Relaxed structures from a DFT study of Fe on Ga's site at the perfect basal screw dislocation in GaN (P63mc)

They can include metastable forms and reference structures, such as a clean host or a free molecule. Learned potentials proposed many of the starting structures, and made any amorphous part.

The defect in the dipole's cell (FeGa287N288, net moment 5 μB), relaxed in r2SCAN:
576
Lattice="16.6421 -15.5336 1.5917 16.5744 15.5336 -1.592 0 0 12.7345" pbc="T T T"
N 23.268 7.443 -0.685
Ga 10.365 8.082 -0.628
N 12.206 7.45 -0.475
Ga 21.431 8.092 -0.515
N 21.436 10.045 -0.494
Ga 12.21 10.666 -0.487
N 21.429 4.876 -0.407
Ga 12.219 5.499 -0.418
N 17.738 7.458 -0.407
Ga 15.897 8.091 -0.399
N 15.899 10.041 -0.401
Ga 17.738 10.68 -0.396
N 15.905 4.865 -0.314
Ga 17.74 5.508 -0.324
N 17.734 12.631 -0.321
Ga 15.895 13.266 -0.296
N 12.204 2.262 -0.184
Ga 21.402 2.925 -0.249
N 17.724 2.274 -0.138
Ga 15.892 2.915 -0.147
N 15.928 -0.318 0.135
Ga 17.756 0.328 0.109
N 21.434 -0.323 0.19
Ga 12.241 0.317 0.18
N 3.86 2.275 0.21
Ga 29.741 2.91 0.202
N 17.768 -2.903 0.321
Ga 15.929 -2.268 0.298
Ga 23.241 0.338 0.262
N 12.245 -2.919 0.39
Ga 21.458 -2.273 0.411
N 10.43 -0.324 0.378
N 25.999 2.24 0.364
Ga 10.413 -2.269 0.533
Ga 23.306 -4.854 0.649
N 23.293 -2.901 0.616
Ga 7.609 2.903 0.562
N 7.613 4.853 0.611
Ga 26.05 5.486 0.636
N 10.404 -5.5 0.655
N 27.011 -5.5 0.938
Ga 6.7 -4.848 0.94
Ga 24.202 8.085 0.886
N 6.69 -2.893 0.966
Ga 24.214 2.899 1.033
N 24.22 4.85 0.984
Ga 9.443 5.49 0.964
N 9.43 7.443 0.95
Ga 27.019 -2.277 1.053
N 20.5 7.461 1.091
Ga 13.134 8.086 1.125
N 13.137 10.035 1.111
Ga 20.504 10.68 1.114
N 28.853 -2.921 1.206
Ga 4.854 -2.271 1.176
N 27.033 -0.34 1.207
N 9.392 2.248 1.243
N 13.147 4.859 1.198
Ga 20.501 5.512 1.187
N 14.975 7.453 1.193
Ga 18.661 8.095 1.177
N 18.664 10.046 1.187
Ga 14.975 10.675 1.193
Ga 6.645 0.35 1.319
N 18.664 4.872 1.273
Ga 14.982 5.503 1.264
N 14.974 12.625 1.28
Ga 18.658 13.268 1.279
N 4.838 -0.319 1.392
Ga 28.839 0.315 1.425
N 20.471 2.274 1.384
Ga 13.135 2.912 1.398
Ga 18.647 2.921 1.432
N 32.536 -0.318 1.46
Ga 1.148 0.328 1.484
N 14.968 2.27 1.46
N 15.001 -13.264 1.729
N 18.685 -0.316 1.727
Ga 15 0.322 1.71
Ga 20.51 0.338 1.739
Ga 18.679 -12.612 1.754
N 13.176 -0.323 1.787
N 28.811 2.26 1.785
Ga 4.794 2.926 1.841
N 18.698 -10.662 1.913
Ga 15.014 -10.032 1.924
N 15.008 -2.909 1.906
Ga 18.692 -2.266 1.905
N 13.179 -10.676 1.992
Ga 20.534 -10.021 1.999
N 15.008 -8.081 1.994
Ga 18.694 -7.439 2.008
N 18.697 -5.488 1.998
Ga 15.009 -4.859 1.994
N 20.529 -2.902 2.007
Ga 13.17 -2.272 1.955
N 24.27 -0.32 1.971
Ga 9.445 0.319 1.96
N 6.59 2.242 2.026
Ga 26.983 2.895 1.963
N 20.534 -8.073 2.094
Ga 13.167 -7.449 2.063
N 13.171 -5.5 2.076
Ga 20.538 -4.854 2.069
N 9.464 -8.094 2.238
N 9.463 -2.907 2.167
Ga 24.24 -2.26 2.215
N 26.994 4.844 2.188
Ga 6.663 5.49 2.192
Ga 24.235 -7.449 2.3
N 24.241 -5.494 2.265
Ga 9.472 -4.857 2.26
N 7.634 -5.494 2.509
Ga 26.078 -4.856 2.516
Ga 7.64 -2.256 2.547
N 23.269 7.444 2.499
N 26.066 -2.905 2.606
N 10.388 4.851 2.596
Ga 23.272 5.49 2.586
Ga 10.365 8.084 2.556
N 12.206 7.45 2.709
Ga 21.432 8.092 2.668
N 21.436 10.045 2.69
Ga 12.209 10.67 2.696
N 3.921 -2.901 2.767
Ga 29.778 -2.272 2.824
N 7.687 -0.312 2.758
Fe 26.032 0.329 2.825
N 23.206 2.249 2.756
Ga 10.378 2.907 2.833
N 21.43 4.877 2.777
Ga 12.219 5.5 2.766
N 17.738 7.458 2.776
Ga 15.898 8.091 2.785
N 15.9 10.041 2.783
Ga 17.738 10.68 2.788
Ga 21.406 2.926 2.936
N 15.905 4.865 2.87
Ga 17.74 5.508 2.859
N 17.734 12.631 2.863
Ga 15.896 13.266 2.888
N 2.078 -0.316 3.05
N 29.784 -0.323 2.997
Ga 3.901 0.339 3.033
N 12.204 2.262 2.999
N 17.725 2.275 3.046
Ga 15.893 2.915 3.037
Ga 31.608 0.322 3.07
N 17.757 -13.259 3.324
Ga 15.925 -12.619 3.335
N 15.929 -0.318 3.319
Ga 17.757 0.328 3.293
N 21.453 -0.317 3.379
Ga 12.24 0.317 3.364
Ga 23.263 0.353 3.437
N 3.86 2.275 3.393
Ga 29.743 2.913 3.386
N 15.938 -10.669 3.502
Ga 17.774 -10.025 3.511
N 17.768 -2.903 3.505
Ga 15.929 -2.268 3.481
N 21.463 -10.657 3.592
Ga 12.251 -10.037 3.607
N 17.771 -8.075 3.593
Ga 15.931 -7.443 3.585
N 15.934 -5.493 3.587
Ga 17.772 -4.853 3.581
N 12.245 -2.919 3.573
Ga 21.463 -2.269 3.596
N 10.43 -0.324 3.561
N 26.009 2.258 3.572
N 12.239 -8.086 3.663
Ga 21.465 -7.442 3.7
N 21.47 -5.489 3.678
Ga 12.244 -4.866 3.673
Ga 10.413 -2.269 3.717
Ga 7.609 2.903 3.745
Ga 10.399 -7.452 3.815
N 10.404 -5.5 3.838
Ga 23.309 -4.847 3.834
N 23.299 -2.891 3.804
N 7.613 4.853 3.794
Ga 26.052 5.489 3.819
N 23.302 -8.09 3.87
N 27.012 -5.498 4.121
Ga 6.701 -4.848 4.123
N 6.69 -2.893 4.149
Ga 9.443 5.49 4.147
N 9.43 7.443 4.133
Ga 24.202 8.085 4.069
Ga 27.02 -2.26 4.238
Ga 24.219 2.908 4.228
N 24.22 4.857 4.17
N 20.501 7.462 4.275
Ga 13.134 8.087 4.308
N 13.137 10.036 4.293
Ga 20.504 10.68 4.298
N 28.852 -2.916 4.388
Ga 4.854 -2.271 4.36
N 27.056 -0.316 4.416
N 9.392 2.248 4.427
N 13.147 4.859 4.382
Ga 14.982 5.503 4.448
Ga 20.501 5.513 4.37
N 14.974 7.453 4.376
Ga 18.661 8.095 4.361
N 18.664 10.046 4.371
Ga 14.975 10.676 4.376
Ga 6.644 0.35 4.503
N 18.665 4.872 4.457
N 14.974 12.625 4.464
Ga 18.658 13.268 4.463
N 4.838 -0.319 4.576
N 32.537 -0.317 4.644
Ga 28.859 0.322 4.609
N 14.968 2.271 4.643
N 20.471 2.276 4.567
Ga 13.135 2.912 4.581
Ga 18.647 2.922 4.615
Ga 1.149 0.328 4.667
N 15.002 -13.263 4.912
Ga 18.679 -12.612 4.938
N 18.689 -0.315 4.909
Ga 15 0.322 4.893
Ga 20.514 0.34 4.922
N 13.176 -0.323 4.971
N 28.815 2.267 4.971
Ga 4.794 2.926 5.025
N 18.698 -10.661 5.097
Ga 15.015 -10.031 5.107
N 15.008 -2.909 5.089
Ga 13.17 -2.272 5.138
Ga 18.693 -2.266 5.088
Ga 9.445 0.319 5.144
Ga 26.99 2.923 5.148
N 13.18 -10.674 5.175
Ga 20.534 -10.021 5.183
N 15.008 -8.08 5.177
Ga 13.168 -7.447 5.246
Ga 18.695 -7.438 5.192
N 18.698 -5.488 5.181
Ga 15.009 -4.859 5.177
N 20.531 -2.901 5.189
N 24.307 -0.309 5.187
N 6.59 2.242 5.209
N 20.534 -8.072 5.278
N 13.171 -5.499 5.259
Ga 20.539 -4.853 5.252
N 9.465 -8.091 5.421
N 24.243 -5.492 5.448
Ga 9.472 -4.857 5.443
N 9.463 -2.906 5.35
Ga 24.251 -2.254 5.405
N 26.998 4.862 5.375
Ga 6.663 5.49 5.375
Ga 24.236 -7.447 5.483
N 7.634 -5.493 5.693
Ga 26.081 -4.854 5.699
Ga 7.64 -2.256 5.731
N 23.268 7.446 5.683
Ga 10.365 8.084 5.739
N 26.072 -2.903 5.79
N 10.388 4.851 5.78
Ga 23.271 5.492 5.772
N 7.687 -0.312 5.942
N 23.201 2.245 5.938
Ga 12.219 5.5 5.949
N 12.206 7.451 5.892
Ga 21.431 8.093 5.852
N 21.435 10.045 5.873
Ga 12.21 10.67 5.88
N 3.922 -2.901 5.951
Ga 29.778 -2.27 6.007
Ga 26.063 0.327 6.005
Ga 10.377 2.907 6.016
N 21.43 4.877 5.961
Ga 17.74 5.509 6.043
N 17.738 7.459 5.96
Ga 15.897 8.092 5.968
N 15.9 10.042 5.966
Ga 17.738 10.68 5.971
N 17.734 12.631 6.047
Ga 21.404 2.927 6.12
N 15.905 4.865 6.053
Ga 15.895 13.266 6.072
N 2.078 -0.316 6.234
N 29.792 -0.322 6.184
Ga 3.902 0.339 6.217
N 12.204 2.262 6.183
N 17.724 2.275 6.229
Ga 15.892 2.915 6.22
Ga 31.613 0.323 6.256
N 17.758 -13.259 6.508
Ga 15.926 -12.618 6.518
N 15.929 -0.318 6.502
Ga 12.24 0.317 6.547
Ga 17.758 0.328 6.476
N 21.45 -0.319 6.562
Ga 23.258 0.351 6.63
N 3.86 2.275 6.577
Ga 29.747 2.914 6.571
N 15.938 -10.668 6.685
Ga 17.774 -10.025 6.694
N 17.769 -2.903 6.688
Ga 15.93 -2.268 6.665
N 10.43 -0.324 6.745
N 26.002 2.251 6.731
N 21.463 -10.657 6.776
Ga 12.256 -10.03 6.792
N 12.241 -8.081 6.846
N 17.772 -8.075 6.777
Ga 15.931 -7.442 6.769
N 15.934 -5.492 6.77
Ga 17.772 -4.853 6.764
N 12.245 -2.919 6.757
Ga 21.464 -2.27 6.78
Ga 21.465 -7.442 6.884
N 21.47 -5.489 6.861
Ga 12.244 -4.866 6.857
Ga 10.413 -2.269 6.9
Ga 7.609 2.903 6.929
Ga 10.399 -7.451 6.999
N 10.404 -5.499 7.022
Ga 23.309 -4.847 7.018
N 23.3 -2.892 6.988
N 7.613 4.853 6.978
Ga 26.051 5.494 7.005
N 23.302 -8.09 7.053
N 27.012 -5.498 7.304
Ga 6.7 -4.848 7.307
N 6.69 -2.893 7.333
Ga 9.443 5.49 7.331
N 9.43 7.443 7.317
Ga 24.201 8.087 7.254
Ga 27.022 -2.266 7.425
Ga 24.218 2.905 7.405
N 24.221 4.855 7.353
Ga 4.854 -2.271 7.543
N 20.5 7.462 7.458
Ga 13.134 8.087 7.491
Ga 18.661 8.096 7.545
N 13.137 10.035 7.477
Ga 20.504 10.68 7.482
N 28.854 -2.917 7.572
N 27.041 -0.322 7.59
N 9.392 2.248 7.61
N 13.147 4.859 7.565
N 18.664 4.872 7.64
Ga 14.981 5.503 7.631
Ga 20.501 5.513 7.554
N 14.975 7.453 7.56
N 18.664 10.046 7.554
Ga 14.975 10.675 7.56
N 14.974 12.625 7.648
Ga 18.658 13.268 7.647
Ga 6.644 0.35 7.686
N 4.838 -0.319 7.76
N 32.539 -0.318 7.83
Ga 28.851 0.318 7.788
N 14.968 2.27 7.827
N 20.469 2.275 7.75
Ga 13.135 2.912 7.765
Ga 18.646 2.922 7.799
Ga 1.15 0.328 7.852
N 15.005 -13.262 8.097
Ga 18.68 -12.612 8.121
N 18.687 -0.316 8.093
Ga 15 0.322 8.076
Ga 20.511 0.339 8.106
N 13.176 -0.323 8.154
N 28.814 2.263 8.152
Ga 4.794 2.926 8.208
N 18.698 -10.661 8.28
Ga 15.017 -10.03 8.292
N 15.008 -2.909 8.272
Ga 13.17 -2.272 8.322
Ga 18.692 -2.266 8.271
Ga 9.445 0.319 8.328
Ga 26.987 2.908 8.323
N 13.182 -10.673 8.36
Ga 20.534 -10.021 8.366
N 15.009 -8.08 8.361
Ga 13.169 -7.446 8.431
Ga 18.695 -7.439 8.375
N 13.172 -5.498 8.444
N 18.698 -5.488 8.365
Ga 15.009 -4.858 8.361
Ga 20.538 -4.854 8.436
N 20.53 -2.902 8.372
N 24.296 -0.311 8.377
N 6.59 2.242 8.393
N 20.534 -8.073 8.461
N 9.463 -2.906 8.534
N 9.464 -8.088 8.606
N 24.242 -5.494 8.632
Ga 9.472 -4.856 8.627
Ga 24.249 -2.256 8.591
N 26.996 4.852 8.555
Ga 6.663 5.489 8.559
Ga 24.236 -7.449 8.666
N 7.634 -5.492 8.877
Ga 26.08 -4.856 8.883
Ga 7.64 -2.256 8.914
N 23.268 7.445 8.867
Ga 10.365 8.082 8.923
N 26.071 -2.906 8.974
N 10.388 4.85 8.963
Ga 23.271 5.49 8.955
Ga 21.431 8.092 9.036
N 3.921 -2.901 9.135
N 7.687 -0.312 9.126
N 23.198 2.243 9.12
N 21.429 4.877 9.144
Ga 12.219 5.499 9.133
N 12.206 7.45 9.076
N 17.737 7.459 9.143
N 15.899 10.041 9.15
N 21.435 10.045 9.057
Ga 12.21 10.668 9.063
Ga 29.778 -2.272 9.192
Ga 26.052 0.319 9.186
Ga 10.378 2.907 9.2
N 15.904 4.865 9.237
Ga 17.74 5.509 9.226
Ga 15.897 8.092 9.152
Ga 17.738 10.68 9.155
N 17.734 12.631 9.23
Ga 21.402 2.926 9.303
Ga 15.895 13.266 9.256
N 2.078 -0.316 9.418
N 29.784 -0.323 9.364
Ga 3.901 0.339 9.401
Ga 31.608 0.322 9.438
N 12.204 2.262 9.366
N 17.723 2.275 9.412
Ga 15.892 2.915 9.404
N 17.758 -13.259 9.692
Ga 15.927 -12.618 9.703
N 15.927 -0.318 9.685
N 21.445 -0.32 9.746
Ga 12.241 0.317 9.731
Ga 17.755 0.328 9.659
Ga 15.929 -2.268 9.848
Ga 23.251 0.349 9.817
N 3.86 2.275 9.761
Ga 29.744 2.911 9.753
N 15.939 -10.669 9.87
Ga 17.774 -10.025 9.878
Ga 17.772 -4.854 9.948
N 12.246 -2.918 9.941
N 17.768 -2.903 9.871
N 10.43 -0.324 9.929
N 25.999 2.247 9.911
N 21.463 -10.657 9.959
Ga 12.253 -10.034 9.975
N 12.24 -8.083 10.03
N 17.772 -8.076 9.96
Ga 15.931 -7.442 9.953
N 15.933 -5.493 9.954
N 21.469 -5.491 10.044
Ga 12.244 -4.865 10.041
Ga 21.461 -2.272 9.964
Ga 21.465 -7.443 10.067
Ga 10.413 -2.269 10.084
Ga 7.609 2.903 10.113
N 23.302 -8.091 10.237
Ga 10.399 -7.45 10.183
N 10.404 -5.498 10.206
Ga 23.308 -4.85 10.201
N 23.297 -2.895 10.17
N 7.613 4.853 10.161
Ga 26.051 5.489 10.186
Ga 24.202 8.085 10.437
N 27.012 -5.5 10.488
Ga 6.7 -4.848 10.491
N 6.69 -2.893 10.517
N 24.22 4.852 10.536
Ga 9.443 5.489 10.515
N 9.431 7.442 10.501
Ga 27.02 -2.27 10.609
Ga 24.215 2.902 10.586
N 20.5 7.462 10.642
Ga 4.854 -2.271 10.727
N 13.147 4.859 10.749
Ga 20.5 5.513 10.738
N 14.975 7.453 10.744
Ga 13.134 8.086 10.675
Ga 18.661 8.095 10.728
N 13.137 10.034 10.661
N 18.664 10.046 10.738
Ga 14.975 10.675 10.743
Ga 20.504 10.68 10.665
N 28.853 -2.919 10.756
N 27.036 -0.326 10.767
N 9.392 2.248 10.794
N 18.664 4.872 10.824
Ga 14.982 5.503 10.815
N 14.973 12.625 10.831
Ga 18.658 13.268 10.83
N 4.838 -0.319 10.944
Ga 6.645 0.35 10.87
N 20.468 2.274 10.933
Ga 13.135 2.912 10.949
N 32.535 -0.318 11.013
Ga 1.147 0.328 11.035
Ga 28.846 0.316 10.972
N 14.968 2.27 11.011
Ga 18.645 2.922 10.982
N 15.002 -13.263 11.28
Ga 18.68 -12.612 11.306
N 13.176 -0.323 11.338
N 18.682 -0.317 11.275
Ga 15 0.322 11.26
Ga 20.505 0.338 11.288
N 28.811 2.261 11.335
Ga 4.794 2.926 11.392
N 13.18 -10.675 11.543
N 18.698 -10.662 11.465
Ga 15.015 -10.031 11.475
Ga 20.534 -10.022 11.55
N 15.009 -8.081 11.545
N 18.697 -5.489 11.548
Ga 15.009 -4.859 11.544
N 15.008 -2.909 11.456
Ga 13.17 -2.272 11.505
Ga 18.691 -2.267 11.455
Ga 9.445 0.319 11.511
Ga 26.984 2.903 11.506
N 20.534 -8.073 11.645
Ga 13.168 -7.448 11.615
Ga 18.694 -7.439 11.559
N 13.171 -5.499 11.627
Ga 20.537 -4.856 11.619
N 20.527 -2.904 11.555
N 24.291 -0.316 11.557
N 6.59 2.242 11.577
N 9.463 -2.906 11.718
N 26.995 4.847 11.738
Ga 6.663 5.489 11.743
N 9.464 -8.092 11.789
Ga 24.235 -7.451 11.85
N 24.241 -5.497 11.815
Ga 9.472 -4.857 11.811
Ga 24.245 -2.261 11.772
N 7.634 -5.493 12.06
Ga 26.078 -4.861 12.066
Ga 7.64 -2.256 12.098
N 10.388 4.85 12.147
Ga 23.271 5.489 12.138
N 26.067 -2.911 12.156
N 3.921 -2.901 12.318
N 7.688 -0.312 12.309
N 23.197 2.238 12.302
Ga 29.777 -2.272 12.376
Ga 26.045 0.311 12.369
Ga 10.378 2.907 12.383
N 29.78 -0.323 12.55
N 2.077 -0.316 12.601
Ga 3.901 0.339 12.584
Ga 31.605 0.322 12.623
N 17.757 -13.259 12.875
Ga 15.925 -12.619 12.887
N 15.938 -10.669 13.053
N 21.463 -10.657 13.143
Ga 17.774 -10.026 13.062
N 17.771 -8.076 13.144
Ga 15.931 -7.443 13.137
N 15.933 -5.493 13.138
Ga 17.772 -4.854 13.132
Ga 12.252 -10.036 13.159
N 12.239 -8.086 13.213
N 21.467 -5.492 13.228
Ga 12.244 -4.866 13.225
Ga 21.464 -7.444 13.251
N 23.302 -8.091 13.421
Ga 10.399 -7.452 13.367
